Calculated properties

Crystal  Symmetry  System  Method  Result
Mg2Sc2Au  I4/mmm  -  PET-OMat-S (machine-learned potential)  shear modulus (Hill average) 24.71 GPa; Young's modulus (Hill average) 64.12 GPa; elastic constant C11 76.97 GPa; elastic constant C12 33.40 GPa; elastic constant C13 48.36 GPa; elastic constant C33 60.81 GPa
SrCd2Au2Al2  R-3m  -  PET-OMat-S (machine-learned potential)  shear modulus (Hill average) 20.88 GPa; Young's modulus (Hill average) 55.72 GPa; elastic constant C11 101.7 GPa; elastic constant C12 61.73 GPa; elastic constant C13 36.74 GPa; elastic constant C33 61.81 GPa
FeIr2Rh  I-4m2  -  SevenNet-l3i5 (machine-learned potential)  shear modulus (Hill average) 102.4 GPa; Young's modulus (Hill average) 272.0 GPa; elastic constant C11 340.6 GPa; elastic constant C12 264.2 GPa; elastic constant C13 204.0 GPa; elastic constant C33 348.2 GPa
TiGaPt10P2  I4/mmm  -  PET-MAD-S 1.6 (machine-learned potential)  shear modulus (Hill average) 63.50 GPa; Young's modulus (Hill average) 172.3 GPa; elastic constant C11 323.1 GPa; elastic constant C12 125.5 GPa; elastic constant C13 149.1 GPa; elastic constant C33 306.7 GPa
Pb4SbBr5  C2/m  -  SevenNet-l3i5 (machine-learned potential)  shear modulus (Hill average) 4.05 GPa; Young's modulus (Hill average) 10.63 GPa; Poisson's ratio (Hill average) 0.312; longitudinal speed of sound in a polycrystal 1.639 km/s; transverse speed of sound in a polycrystal 0.857 km/s; elastic Debye temperature 83.03 K
BaPt3Cu2  P6/mmm  -  MACE-MPA-0 (machine-learned potential)  shear modulus (Hill average) 50.24 GPa; Young's modulus (Hill average) 131.6 GPa; elastic constant C11 179.6 GPa; elastic constant C12 80.00 GPa; elastic constant C13 80.46 GPa; elastic constant C33 199.7 GPa
InGa6P3Sb4  R3m  -  PET-OMat-S (machine-learned potential)  shear modulus (Hill average) 27.85 GPa; Young's modulus (Hill average) 70.56 GPa; elastic constant C11 87.07 GPa; elastic constant C12 31.17 GPa; elastic constant C13 27.84 GPa; elastic constant C33 107.1 GPa
Ti4MnCu  P4/mmm  -  PET-OMat-S (machine-learned potential)  shear modulus (Hill average) 37.12 GPa; Young's modulus (Hill average) 101.5 GPa; elastic constant C11 215.3 GPa; elastic constant C12 84.28 GPa; elastic constant C13 100.4 GPa; elastic constant C33 152.7 GPa
Sr2PdAg  P4/mmm  -  MACE-MPA-0 (machine-learned potential)  shear modulus (Hill average) 14.97 GPa; Young's modulus (Hill average) 38.52 GPa; energy relative to the P21/m structure 55.35 meV/atom; Poisson's ratio (Hill average) 0.286; longitudinal speed of sound in a polycrystal 2.959 km/s; transverse speed of sound in a polycrystal 1.619 km/s
RbAgPtF6  P312  -  PET-MAD-S 1.6 (machine-learned potential)  shear modulus (Hill average) 4.70 GPa; Young's modulus (Hill average) 13.22 GPa; elastic constant C11 39.99 GPa; elastic constant C12 35.09 GPa; elastic constant C13 17.98 GPa; elastic constant C33 21.14 GPa
LiBa2PtO6  P4/mmm  -  SevenNet-0 (machine-learned potential)  shear modulus (Hill average) 27.74 GPa; Young's modulus (Hill average) 75.82 GPa; elastic constant C11 154.8 GPa; elastic constant C12 47.61 GPa; elastic constant C13 76.69 GPa; elastic constant C33 144.8 GPa
Mo6SnPb  Pm-3  -  PET-OMAD-S (machine-learned potential)  shear modulus (Hill average) 105.3 GPa; Young's modulus (Hill average) 272.6 GPa; elastic constant C11 418.0 GPa; elastic constant C12 121.7 GPa; elastic constant C44 83.57 GPa; Poisson's ratio (Hill average) 0.294
ScAgNiGa  P-6m2  -  PET-OMat-S (machine-learned potential)  shear modulus (Hill average) 40.98 GPa; Young's modulus (Hill average) 108.6 GPa; energy relative to the P63mc structure 3.67 meV/atom; Poisson's ratio (Hill average) 0.325; longitudinal speed of sound in a polycrystal 4.759 km/s; transverse speed of sound in a polycrystal 2.423 km/s
Ni4Pd3  I4/mmm  -  PET-OMat-S (machine-learned potential)  shear modulus (Hill average) 66.78 GPa; Young's modulus (Hill average) 178.4 GPa; elastic constant C11 273.5 GPa; elastic constant C12 116.9 GPa; elastic constant C13 160.9 GPa; elastic constant C33 211.5 GPa
RbCrTe2  C2/c  -  PET-OMat-S (machine-learned potential)  shear modulus (Hill average) 3.80 GPa; Young's modulus (Hill average) 10.06 GPa; highest zone-centre vibration of the computed cell 237.6 cm⁻¹; Poisson's ratio (Hill average) 0.325; longitudinal speed of sound in a polycrystal 1.852 km/s; transverse speed of sound in a polycrystal 0.943 km/s
Cs2ThCl6  Fm-3m  -  PET-OMat-S+D3(BJ) (machine-learned potential)  shear modulus (Hill average) 5.33 GPa; Young's modulus (Hill average) 13.58 GPa; elastic constant C11 15.49 GPa; elastic constant C12 7.31 GPa; elastic constant C44 6.36 GPa; Poisson's ratio (Hill average) 0.275
Mg3ZnO4  Cmmm  on the lattice of Mg3MnO4  hybrid DFT (HSE06)  shear modulus (Hill average) 100.9 GPa; Young's modulus (Hill average) 247.3 GPa; Poisson's ratio (Hill average) 0.225; longitudinal speed of sound in a polycrystal 8.112 km/s; transverse speed of sound in a polycrystal 4.830 km/s; elastic Debye temperature 746.2 K
Sn3CdS4  Pm-3m  same cell size and shape as Sn3ZnS4  PET-OMat-S (machine-learned potential)  shear modulus (Hill average) 26.11 GPa; Young's modulus (Hill average) 69.27 GPa; elastic constant C11 148.4 GPa; elastic constant C12 25.53 GPa; elastic constant C44 13.46 GPa; Poisson's ratio (Hill average) 0.326
SrSn5Te6  C2/m  -  PET-OMat-S (machine-learned potential)  shear modulus (Hill average) 18.82 GPa; Young's modulus (Hill average) 48.15 GPa; Poisson's ratio (Hill average) 0.279; longitudinal speed of sound in a polycrystal 3.231 km/s; transverse speed of sound in a polycrystal 1.789 km/s; elastic Debye temperature 183.1 K
CdSc2O4  Fd-3m  at 4 GPa  DFT (r2SCAN)  shear modulus (Hill average) 56.55 GPa; Young's modulus (Hill average) 153.0 GPa; elastic constant C11 219.7 GPa; elastic constant C12 149.3 GPa; elastic constant C44 77.74 GPa
Bi2AlS4I  C2/m  -  PET-MAD-S 1.6 (machine-learned potential)  shear modulus (Hill average) 21.39 GPa; Young's modulus (Hill average) 53.12 GPa; Poisson's ratio (Hill average) 0.241; longitudinal speed of sound in a polycrystal 3.358 km/s; transverse speed of sound in a polycrystal 1.960 km/s; elastic Debye temperature 218.2 K
MnLi2SiTe4  I-42m  on the lattice of MgLi2SiTe4  PET-OMat-S (machine-learned potential)  shear modulus (Hill average) 12.23 GPa; Young's modulus (Hill average) 31.51 GPa; elastic constant C11 38.41 GPa; elastic constant C12 21.08 GPa; elastic constant C13 17.89 GPa; elastic constant C33 33.46 GPa
Hf3Zr2O10  R-3m  -  PET-OMat-S (machine-learned potential)  shear modulus (Hill average) 110.7 GPa; Young's modulus (Hill average) 287.6 GPa; elastic constant C11 379.6 GPa; elastic constant C12 142.4 GPa; elastic constant C13 194.7 GPa; elastic constant C33 327.4 GPa
WCr2PtC  P4/mmm  same cell size and shape as WCr2PtN  MACE-MPA-0 (machine-learned potential)  shear modulus (Hill average) 137.5 GPa; Young's modulus (Hill average) 360.6 GPa; Poisson's ratio (Hill average) 0.311; longitudinal speed of sound in a polycrystal 6.124 km/s; transverse speed of sound in a polycrystal 3.205 km/s; elastic Debye temperature 462.7 K
Zn2Hf2GeO8  C2/m  -  MACE-MPA-0+D3(BJ) (machine-learned potential)  shear modulus (Hill average) 23.46 GPa; Young's modulus (Hill average) 63.44 GPa; Poisson's ratio (Hill average) 0.352; longitudinal speed of sound in a polycrystal 3.786 km/s; transverse speed of sound in a polycrystal 1.809 km/s; elastic Debye temperature 262.6 K
BaSrSbI  R3m  -  SevenNet-0 (machine-learned potential)  shear modulus (Hill average) 13.04 GPa; Young's modulus (Hill average) 34.26 GPa; elastic constant C11 55.65 GPa; elastic constant C12 23.00 GPa; elastic constant C13 21.65 GPa; elastic constant C33 37.65 GPa
SrAuAs  P-6m2  -  PET-OMAD-S (machine-learned potential)  shear modulus (Hill average) 32.52 GPa; Young's modulus (Hill average) 82.85 GPa; elastic constant C11 140.8 GPa; elastic constant C12 60.95 GPa; elastic constant C13 26.58 GPa; elastic constant C33 77.50 GPa
ScSeS  P-1  -  SevenNet-l3i5 (machine-learned potential)  shear modulus (Hill average) 18.24 GPa; Young's modulus (Hill average) 47.50 GPa; Poisson's ratio (Hill average) 0.302; longitudinal speed of sound in a polycrystal 4.055 km/s; transverse speed of sound in a polycrystal 2.159 km/s; elastic Debye temperature 256.0 K
ZnPd3  P6_3/mmc  -  PET-OMat-S (machine-learned potential)  shear modulus (Hill average) 33.85 GPa; Young's modulus (Hill average) 94.71 GPa; elastic constant C11 203.0 GPa; elastic constant C12 145.2 GPa; elastic constant C13 117.0 GPa; elastic constant C33 242.9 GPa
WNi8  I4/mmm  -  PET-OMat-S (machine-learned potential)  shear modulus (Hill average) 92.80 GPa; Young's modulus (Hill average) 243.3 GPa; elastic constant C11 367.6 GPa; elastic constant C12 96.37 GPa; elastic constant C13 177.3 GPa; elastic constant C33 289.5 GPa
GeBi2Sb2Se7  P-3m1  -  rVV10  shear modulus (Hill average) 24.09 GPa; Young's modulus (Hill average) 60.26 GPa; elastic constant C11 86.34 GPa; elastic constant C12 24.35 GPa; elastic constant C13 25.75 GPa; elastic constant C33 49.73 GPa
BaHfV2O8  P-3m1  -  DFT (PBEsol)  shear modulus (Hill average) 28.35 GPa; Young's modulus (Hill average) 74.98 GPa; elastic constant C11 131.6 GPa; elastic constant C12 68.01 GPa; elastic constant C13 37.76 GPa